ordered PdIn0.5Al0.5 in P4/mmm by r²SCAN -> net magnetization 0.00 μ_B/atom
PbCeThO6 in Imm2 by r2SCAN+rVV10 -> net magnetization 0.00 μ_B/atom
scheelite-type samarium arsenate by r²SCAN (remark: 4f moments left out) -> net magnetization 0.00 μ_B/atom
WNi4P16 in C2/c by r²SCAN -> net magnetization 0.00 μ_B/atom
Ba2Sn in Fm-3m by HSE -> net magnetization 0.00 μ_B/atom
K2CdSnS4 in C2 by GGA-PBEsol -> net magnetization 0.00 μ_B/atom
SrIn3Sn in I4mm by GGA-PBEsol -> net magnetization 0.00 μ_B/atom
GaAl4GeSb4 in I-4 by r²SCAN -> net magnetization 0.00 μ_B/atom
LiNdTi2O6 in Pmc21 by GGA-PBEsol (remark: 4f moments left out) -> net magnetization 0.00 μ_B/atom
RbCu3Cl4 in I222 by r2SCAN+rVV10 -> net magnetization 0.00 μ_B/atom
LiPd in Cmmm by r²SCAN -> net magnetization 0.00 μ_B/atom
BaAg2Ge2 in I4/mmm by GGA-PBEsol -> net magnetization 0.00 μ_B/atom
Cs2Zn2Te5 in C2/m by r2SCAN+rVV10 -> net magnetization 0.00 μ_B/atom
CaSiBr in P63/mmc by r2SCAN+rVV10 -> net magnetization 0.00 μ_B/atom
ZrSiTe in P4/nmm by r2SCAN+rVV10 -> net magnetization 0.00 μ_B/atom
Mg2ScNbO6 in R3 by r2SCAN+rVV10 -> net magnetization 0.00 μ_B/atom
NaLu(SeO4)2 in C2/m by HSE -> net magnetization 0.00 μ_B/atom
RbNaHF in P4/nmm by r2SCAN+rVV10 -> net magnetization 0.00 μ_B/atom
Li2SmCuAs2 in P3m1 by r²SCAN (remark: 4f moments left out) -> net magnetization 0.00 μ_B/atom
tungsten phosphide in P63/mmc by r²SCAN -> net magnetization 0.00 μ_B/atom
Bi2Cl in C2/m by r2SCAN+D4 -> net magnetization 0.00 μ_B/atom
TcIrPtBe in P4mm by r²SCAN -> net magnetization 0.00 μ_B/atom
Sr3ClF5 in Amm2 by r²SCAN -> net magnetization 0.00 μ_B/atom
LaY2PdAg2 in P4/mmm by r²SCAN (remark: the magnetic order is undecided) -> net magnetization 0.05 μ_B/atom
Rb2BaSnF6 in R3 by r²SCAN -> net magnetization 0.00 μ_B/atom
Li2BaBi2 in P4/nmm by r2SCAN+rVV10 -> net magnetization 0.00 μ_B/atom
Sr2MgP2 in Ibam by r2SCAN+rVV10 -> net magnetization 0.00 μ_B/atom
Rb2Na2BaP2 in R-3m by r²SCAN -> net magnetization 0.00 μ_B/atom
Zr3InN in Pm-3m by r²SCAN -> net magnetization 0.00 μ_B/atom
Ca4ZrTi3O12 in R3 by r²SCAN -> net magnetization 0.00 μ_B/atom
Cr2TcAlSi5 in I4mm by r²SCAN -> net magnetization 0.00 μ_B/atom
Li2Si in R-3m by r2SCAN+rVV10 -> net magnetization 0.00 μ_B/atom